Calculated properties

With PBEsol, we obtain for CoNi2Pt [P4/mmm] a magnetization M of 0.89 μ_B/atom.
Calculations on Al2CoFeIr2Zr2 [P-4m2] with HSE06 yield a magnetization M of 0.12 μ_B/atom.
With LDA, we obtain for MnIrCoAl [P4/nmm] (+2.4% uniaxial strain along [001]) a magnetization M of 1.04 μ_B/atom.
Calculations on MnPtSe4 [C2/m] with MS2 yield a magnetization M of 0.50 μ_B/atom.
With vdW-DF-cx, we obtain for MnPd4Cu [P-1] a magnetization M of 0.00 μ_B/atom.
With r²SCAN, we obtain for NiO4Sr2 [I4/mmm] (ferromagnetic (101) planes stacked antiferromagnetically) a magnetization M of 0.07 μ_B/atom.
With DD-RSH-CAM, we obtain for Cl6Mn2Pb [P-31m] a magnetization M of 1.11 μ_B/atom.
Calculations on ordered CoAl0.5In0.5O4 [P-1] (ferromagnetic (010) planes stacked antiferromagnetically) with PBEsol yield a magnetization M of 0.01 μ_B/atom.
Calculations on PtS4V [P-3m1] with PBEsol yield a magnetization M of 0.17 μ_B/atom.
Calculations on CrNa6S4 [P63mc] (FM ordering) with r²SCAN yield a magnetization M of 0.36 μ_B/atom.
With N12, we obtain for neptunium disilicide [C2/c] ((010) biaxial strain, ε = +1%) a magnetization M of 0.00 μ_B/atom.
Calculations on ferberite (iron(II) tungstate) [P2/c] ((001) biaxial strain, ε = +2.25%) with r2SCAN+SOC yield a magnetization M of 0.67 μ_B/atom.
With r2SCAN-L, we obtain for IrCo8 [I4/mmm] (at 12 GPa) a magnetization M of 1.52 μ_B/atom.
With SCAN, we obtain for CoNi [R-3m] a magnetization M of 1.27 μ_B/atom. Experimentally, CoNi (Fm-3m) has a saturation moment per atom of 1.2 μB (extrapolated to 0 K and infinite field, magnetic induction).
With TASK, we obtain for AlCo8Fe4Si3 [Pm-3m] a magnetization M of 1.44 μ_B/atom.
With MS-B86bl, we obtain for Br2Cr2OTe [Pmmn] (under an applied pressure of 1 GPa) a magnetization M of 1.05 μ_B/atom.
Calculations on S8Sn2TiV [P2/m] ((001) biaxial strain, ε = +2%) with r2SCAN+D3(BJ) yield a magnetization M of 0.08 μ_B/atom.
Calculations on Co3Ni2Ru [Amm2] with HSE06 yield a magnetization M of 1.43 μ_B/atom.
With SOGGA11, we obtain for iron thiogallate [P-3m1] (ferromagnetic (10-10) planes stacked antiferromagnetically) a magnetization M of 0.00 μ_B/atom.
Calculations on Ca2CoTeO6 [P21/c] (spins ferromagnetic) with HSE06 yield a magnetization M of 0.30 μ_B/atom.
Calculations on CoRhAl [F-43m] (on the lattice of CoCuAl) with r²SCAN yield a magnetization M of 0.74 μ_B/atom.
Calculations on Co3PtN [P-4m2] with mBEEF (remark: not the ground state) yield a magnetization M of 0.00 μ_B/atom.
Calculations on Co2Cu3 [R-3m] with r2SCAN+rVV10 yield a magnetization M of 0.72 μ_B/atom.
With WC, we obtain for potassium hypochromate [I-42m] a magnetization M of 0.12 μ_B/atom.
Calculations on Eu2BiSb2 [Immm] (at 0.5 GPa) with PBEsol yield a magnetization M of 2.72 μ_B/atom.
With PBEsol, we obtain for CoMn2Pt5 [P3m1] a magnetization M of 1.18 μ_B/atom.
Calculations on CsS2Tm [R-3m] (ε_biax = +2% in the (0001) plane, all other strains zero) with r²SCAN yield a magnetization M of 0.50 μ_B/atom.
Calculations on Ba2LaO6Ru [R-3] (under uniaxial strain of +1% in the [0001] direction) with PBEsol yield a magnetization M of 0.30 μ_B/atom.
With PBEsol, we obtain for CoCuPdPt [P4mm] (up-up-down spin configuration) a magnetization M of 0.24 μ_B/atom.
Calculations on manganese tetraboride [Immm] (parallel spins) with HSE12s yield a magnetization M of 0.15 μ_B/atom.
With LDA, we obtain for MnNi3Sc2 [Cmmm] (under uniaxial strain of +0.8% in the [001] direction) a magnetization M of 0.64 μ_B/atom.
With r²SCAN, we obtain for Rh2O3(II)-type Fe2O3 [Pbcn] (-0.75% biaxial strain in the (100) plane) a magnetization M of 2.00 μ_B/atom. When unstrained Fe2O3 (γ (spinel structure), Fd-3m) is measured, the saturation moment per atom is 0.472 μB (1.3 to 4.2 K, ballistic magnetisation).